compound; case; theory; remark; result
InGaZnO4 (amorphous, low density, 4.75 g/cm³); "O atom (neighbours Ga at 1.84 Å (which has 4 O), In at 2.10 Å (4 O), In at 2.15 Å (6 O); 2.65 Å from the defect) at an O vacancy (charge 0; the missing O was bonded to 1 In, 1 Ga and 2 Zn; nearest metals Zn at 2.1 Å, Ga at 2.2 Å, In at 2.3 Å, Zn at 2.4 Å and Zn at 3.0 Å)"; LAK with a full core hole on r²SCAN geometries; "such values missed their lab check; a learned potential made the glass"; "O K-edge absorption onset shift relative to the same atom without the defect 0.15 eV; shift in the center of gravity of the O K-edge absorption relative to the same atom without the defect 0.15 eV"
methyl-functionalized amorphous SiO2 (model of SiOCH) with 2.8 Si-CH3/nm² and 1.4 OH/nm²; reaction O-H* + RuCp2 → O-Ru(C5H5)* + CpH (RuCp2 = bis(cyclopentadienyl)ruthenium), 10 Pa gas pressure, 1.45 nm² cell; transition-state theory on r²SCAN+rVV10; "this method missed its lab check on sticking probabilities; a lower path may exist; one patch of a glass that a learned potential made; the slab may have a lower form"; "Arrhenius activation energy of the reaction from the adsorbed state at 250 °C 1.96 eV; log10 of the attempt frequency for reaction from the adsorbed state in s⁻¹ at 250 °C 12.2; log10 of the first-order rate constant for reaction of the adsorbed species, in s⁻¹, at 250 °C -6.7; log k_b (base 10, backward reaction, s⁻¹) at 250 °C 6.3; log10 of the fraction of impinging molecules that react at 250 °C -19.2"